Computed values

Within DFT (PBEsol), PtAgCu$_4$ (space group Pm) (+1% (001) biaxial strain, out-of-plane dimension fixed) is found to have a density of states within about 0.2 eV of the Fermi energy of 0.293 states/eV per atom, an energy difference ΔE with respect to the unstrained lattice of 2.810 meV atom⁻¹ and an average of the two in-plane principal stresses (tension taken as positive) of 3.798 GPa.
In the lab, YMn2Si2 (I4/mmm) shows an ordered moment of 2.4 μB (for Mn). Within LAK, tetragonal YMn2Si2 (space group I4/mmm) is found to have a density of states within about 0.2 eV of the Fermi energy of 0.501 states/eV per atom, a spin polarization ratio near the Fermi energy of -36.78 % and a largest on-site spin moment of 2.444 μB.
Within DFT (PBE), Ru2C3 (space group P63/mmc) (on the lattice of Ru2B3) is found to have a density of states within about 0.2 eV of the Fermi energy of 0.725 states/eV per atom.
IrPt (space group C2/m) was studied in DFT (PBE), where its density of states within about 0.2 eV of the Fermi energy equals 1.306 states/eV per atom and its average band velocity magnitude at E$_F$ equals 3.838 10⁵ m/s.
ordered VS$_{0.5}$Se$_{1.5}$ (space group P3m1) (in the unit cell of W$_2$SSe$_3$) was studied in DFT (PBE), where its density of states within about 0.2 eV of the Fermi energy equals 0.303 states/eV per atom, its spin polarization ratio near the Fermi energy equals -20.09 % and its largest on-site spin moment equals 1.222 μB.
Within WC, Ni3Pd3Sn2 (space group Pm) (on the lattice of Ni3Cu3Sn2) is found to have a density of states within about 0.2 eV of the Fermi energy of 0.470 states/eV per atom.
lithium aluminide (LiAl) (space group P4/mmm) was studied in DFT (PBE), where its density of states within about 0.2 eV of the Fermi energy equals 0.259 states/eV per atom and its average band velocity magnitude at E$_F$ equals 10.93 10⁵ m/s.
Within WC, niobium nitride (NbN) (space group P6$_3$mc) is found to have a density of states within about 0.2 eV of the Fermi energy of 0.294 states/eV per atom and an average band velocity magnitude at E$_F$ of 3.240 10⁵ m/s.